Compound  Case  Method  Remark  Calculated mean energy of the lowest Ti d level in the gap (above the valence band edge) [eV]  Calculated bottom of the lowest Ti d level in the gap (above the valence band edge) [eV]  Calculated top of the lowest Ti d level in the gap (above the valence band edge) [eV]  Filling of the lowest Ti d level in the gap [%]  Share on Ti of the lowest Ti d level in the gap [%]
Ti-substituted 4H-SiC (P63mc, dopant concentration 7.6×10²⁰ cm⁻³, 1.56% of C positions)  periodic array of neutral dopants, site beside 4 Si (quasi-cubic), at the undoped r2SCAN lattice, site symmetry m, no spin-orbit coupling  DFT-r2SCAN  not checked against measurements  1.06  0.92  1.20  100  45